Computed values

CsAuAl2Te4 (C2/c) was studied in HSE06 hybrid DFT, where its computed energy band gap equals 2.34 eV.
Within HSE06+D3, (NF₃)(CF₄) (R3m) is found to have a computed energy band gap of 9.20 eV.
Within r2SCAN meta-GGA, CoZnIn₂ (P4₂/mnm) is found to have a computed energy band gap of 0.00 eV.
Within HSE06 hybrid DFT, InGa7N8 (P3m1) is found to have a computed energy band gap of 1.90 eV.
Within r2SCAN meta-GGA, Ra2Pt2Ag (Immm) is found to have a computed energy band gap of 0.00 eV.
Mg₃ZnSb₈ (C222) was studied in r²SCAN+rVV10, where its computed energy band gap equals 1.00 eV.
Na₄Zn₃(AsO₄)₃Cl (P-43n) was studied in HSE06 hybrid DFT, where its computed energy band gap equals 5.21 eV.
Within HSE06 hybrid DFT, CsB₂PO₆ (Pna2₁) is found to have a computed energy band gap of 6.99 eV.
Within HSE06 hybrid DFT, CsNaGd₂S₄ (R-3m) is found to have a computed energy band gap of 3.10 eV.
ZnGa₃HfN₅ (R3m) was studied in HSE06 hybrid DFT, where its computed energy band gap equals 3.18 eV.
RbBa₃Ca₁₂Nb₁₆O₄₈ (Fm-3) was studied in r2SCAN meta-GGA, where its computed energy band gap equals 0.00 eV.
Within HSE06+D3, IrSbS₃ (Pnma) is found to have a computed energy band gap of 1.04 eV.